Simulation summary

HSE06 predicts that oxygen vacancy with 2 incorporated hydrogen atoms near the interface of amorphous Al₂O₃ on amorphous SiO₂ (2.6 Å deep in a-Al₂O₃, measured from interface 1) (remark: one site in one model; a metastable level; the passivant doesn't stay bonded at the defect; an unsure charge correction; this method missed its lab check) has a thermodynamic charge-state transition energy (+4/+3) measured from the valence band top of amorphous Al₂O₃ of 3.41 eV.